First-principles data

a-InGaZnO4 obtained at a quenching rate of 270 K ps⁻¹, Zn atom (neighbours O at 1.98, 2.03, 2.07, 2.16 and 2.45 Å; nearest metal Ga at 2.91 Å; 2.51 Å from the defect) at interstitial H (charge +1; as a hydroxyl; nearest metals In at 2.5 Å, Zn at 2.5 Å, Zn at 2.7 Å, Zn at 2.7 Å and In at 2.7 Å) by r2SCAN (remark: such values missed their lab check; a learned potential made the glass) => nuclear quadrupole coupling constant C_Q of ⁶⁷Zn -16.1 MHz, EFG asymmetry parameter η 0.31
amorphous In-Zn mixed oxide with a molar In-to-Zn ratio of 1:5, Zn atom (bonded to 4 O; 3.53 Å from the defect) at interstitial H (charge +1; as a hydroxyl; nearest metals Zn at 2.4 Å, In at 2.8 Å, Zn at 2.8 Å, Zn at 2.8 Å and In at 2.9 Å) by LAK on r2SCAN geometries (remark: such values missed their lab check; a learned potential made the glass; includes a lasting rearrangement of the glass) => nuclear quadrupole coupling constant C_Q of ⁶⁷Zn 30.2 MHz
amorphous In-Zn oxide (In:Zn = 1:3), Zn atom (bonded to 5 O at 2.00 to 2.15 Å), defect-free, quenched sample 4 by LAK on r2SCAN geometries (remark: such values missed their lab check; a learned potential made the glass) => nuclear quadrupole coupling constant C_Q of ⁶⁷Zn 13.6 MHz
amorphous phase of In-Ga-Zn-O with 2:1:1 cation stoichiometry, Zn atom (bonded to 4 O; 3.82 Å from the defect) at interstitial H (charge -1; as H on metal; nearest metals Zn at 1.6 Å, In at 2.1 Å, Ga at 2.7 Å, Zn at 2.8 Å and In at 3.2 Å) by LAK on r2SCAN geometries (remark: such values missed their lab check; a learned potential made the glass; usually not the lowest form at this charge) => nuclear quadrupole coupling constant C_Q of ⁶⁷Zn 36.4 MHz
amorphous Ga-Zn mixed oxide with a molar Ga-to-Zn ratio of 1:5, Zn atom (bonded to 5 O at 1.97 to 2.38 Å), pristine structure from quench run 2 by LAK on r2SCAN geometries (remark: such values missed their lab check; a learned potential made the glass) => nuclear quadrupole coupling constant C_Q of ⁶⁷Zn -13.2 MHz
amorphous phase of In-Ga-Zn-O with 4:2:3 cation stoichiometry, Zn atom (bonded to 4 O; 2.92 Å from the defect) at an O vacancy holding one H (charge -1; as H on metal; the missing O was bonded to 3 In and 1 Zn; nearest metals In at 1.9 Å, In at 2.2 Å, In at 2.2 Å, In at 2.4 Å and Zn at 2.9 Å) by r2SCAN (remark: such values missed their lab check; a learned potential made the glass; it may ionize in a larger cell; metals trap two of the electrons, and in HSE06 such forms are almost never as stable as charge +1) => nuclear quadrupole coupling constant C_Q of ⁶⁷Zn 17.6 MHz, EFG asymmetry parameter η 0.84
amorphous phase of In-Ga-Zn-O with 5:1:6 cation stoichiometry, Zn atom (bonded to 5 O; 3.23 Å from the defect) at interstitial H (charge -1; as H on metal; nearest metals In at 1.9 Å, In at 1.9 Å, In at 2.8 Å, Zn at 3.0 Å and Zn at 3.2 Å) by r2SCAN (remark: such values missed their lab check; a learned potential made the glass; usually not the lowest form at this charge) => nuclear quadrupole coupling constant C_Q of ⁶⁷Zn -19.3 MHz, EFG asymmetry parameter η 0.70
amorphous phase of In-Ga-Zn-O with 1:1:2 cation stoichiometry, Zn atom (bonded to 5 O and 1 H; to 5 O without the defect; 1.86 Å from the defect) at interstitial H (charge -1; as H on metal; nearest metals Zn at 1.7 Å, Zn at 1.9 Å, In at 2.2 Å, Zn at 2.7 Å and Ga at 3.5 Å) by HSE06 on r2SCAN geometries (remark: such values missed their lab check; a learned potential made the glass; usually not the lowest form at this charge) => nuclear quadrupole coupling constant C_Q of ⁶⁷Zn 21.9 MHz